DFT results

When BiTh3Te2 in No. 123 (temperature: 1200) is calculated with PET-MAD, the difference between the largest and the smallest expansion along the cell's axes, from 300 K to 1200 K, in dynamics under a universal potential is 3.6 10⁻⁶/K.
When NdPdP in No. 194 (temperature: 1200) is calculated with PET-OMat, the difference between the largest and the smallest expansion along the cell's axes, from 300 K to 1200 K, in dynamics under a universal potential is 0.6 10⁻⁶/K.
When SrAl2S4 (strontium thioaluminate) in No. 70 (temperature: 1200) is calculated with PET-MAD, the difference between the largest and the smallest expansion along the cell's axes, from 300 K to 1200 K, in dynamics under a universal potential is 15.6 10⁻⁶/K.
When SrGa4 in I4/mmm (temperature: 1200) is calculated with PET-MAD, the difference between the largest and the smallest expansion along the cell's axes, from 300 K to 1200 K, in dynamics under a universal potential is 5.9 10⁻⁶/K.
We ran PET-MAD on Ni2Si in Pnma (temperature: 1200) and found that its difference between the largest and the smallest expansion along the cell's axes, from 300 K to 1200 K, in dynamics under a universal potential is 13.6 10⁻⁶/K.